Within r2SCAN meta-GGA, interstitial In near the interface of amorphous HfO2 on amorphous InGaZn4O7 (0.4 Å into the amorphous HfO2 from interface 1, bonded to 4 O at charge +3, bonded to 3 O at charge +1) (remark: one site in one model; one charge is only metastable; includes a wider rearrangement of the stack; the defect moves or rebonds away from this site; not converged with the cell's size; the same calculation in HSE06 missed its lab check) is found to have a +2/+1 CTL referenced to the VBM of amorphous InGaZn4O7 of 1.81 eV.
Within r2SCAN meta-GGA, O_i near the a-Al2O3/a-InGaZn4O7 interface (4.3 Å into the amorphous InGaZn4O7 from interface 1, bonded to 1 Ga + 1 In + 2 Zn at charge 0, bonded to 2 Al + 1 In + 1 Zn at charge -2) (remark: one site in one model; a metastable level in HSE06; the glass itself may hold the carrier; includes a wider rearrangement of the stack; not converged with the cell's size; its depth differs with its charge; the same calculation in HSE06 missed its lab check) is found to have a -1/-2 CTL referenced to the VBM of amorphous InGaZn4O7 of 0.13 eV.